First-principles data

Compound & System & Theory & Remark & ⁷¹Ga quadrupole coupling constant (C_Q) [MHz] \\
\hline
amorphous ternary oxide containing indium and gallium in a mole ratio of 1 to 2 & Ga atom (bonded to 5 O; 2.93 Å from the defect) at an O vacancy holding one H (charge -1; as H on metal; the missing O was bonded to 3 Ga; nearest metals Ga at 1.9 Å, Ga at 2.2 Å, Ga at 2.5 Å, Ga at 2.5 Å and Ga at 2.9 Å) & LAK on r²SCAN geometries & such values missed their lab check; a learned potential made the glass; metals trap two of the electrons, and in HSE06 such forms are almost never as stable as charge +1; includes a lasting rearrangement of the glass & 12.1 \\
glassy Ga2O3 & Ga atom (bonded to 4 O at 1.81 to 1.95 Å), defect-free, quenched sample 5 & HSE06 on r²SCAN geometries & such values missed their lab check; a learned potential made the glass & -24.5 \\